DFT results

* Sb2Te3 in Pnma, #62, carriers: electrons: HSE06 with spin-orbit coupling where it matters, over all directions mean electron effective mass 0.30 electron masses
* AlGaGe2Si4Te2 in R3m, #160: HSE computed band gap 1.3 eV
* GeLi3Sb3Te7 in R3m, #160: r²SCAN volume 28 Å³ per atom
* CuAuSiTe3 in P21, temperature: 600, bands: hse06, carriers: electrons, doping: 19: AMSET without the carriers' screening of phonons (r²SCAN's bands fitted to HSE06's, with spin-orbit coupling) share of polar phonons in the pure crystal's scattering of electrons at 600 K 68 %, rate at which polar phonons scatter electrons in the pure crystal at 600 K 36.6 per ps, Seebeck coefficient with 10¹⁹ electrons per cm³ at 600 K by AMSET -344 μV/K